Simulation summary

At the PET-OMat-S (machine-learned potential) level, CsV2P2 in I4/mmm, tetragonal shows a K_0 of 37 GPa.
At the CHGNet 0.3.0 (machine-learned potential) level, ScNiBi in F-43m (on the lattice of ScNiSb) shows a K_0 of 106 GPa.
At the PBEsol level, Na2BaNBr in P4/mmm shows a K_0 of 30 GPa.
At the PET-MAD-S 1.6 (machine-learned potential) level, LiCdF3 in Pm-3m shows a K_0 of 98 GPa.
At the MACE-MPA-0 (machine-learned potential) level, B2 RhFe in Pm-3m shows a K_0 of 198 GPa.
According to SevenNet-l3i5 (machine-learned potential), NbTeF2 in P4/mmm, tetragonal has a K_0 of 84 GPa.
According to PBEsol, ordered Ge0.375Si0.625 in Pmm2, orthorhombic has a K_0 of 84 GPa.
According to MACE-MPA-0 (machine-learned potential), NbV2Si6 in C222, orthorhombic has a K_0 of 206 GPa.
Measurements on RhSb3 (Im-3) find a bulk modulus of 95 GPa (skutterudite). According to PBEsol, RhSb3 in Im-3, cubic has a K_0 of 100 GPa.
At the SevenNet-0 (machine-learned potential) level, InGa2AlSb4 in R3m, rhombohedral shows a K_0 of 41 GPa.
At the MACE-MPA-0 (machine-learned potential) level, Rb2MgC2O6 in R-3m, rhombohedral shows a K_0 of 52 GPa.
According to PBEsol, cubic perovskite SrHfO3 has a K_0 of 176 GPa.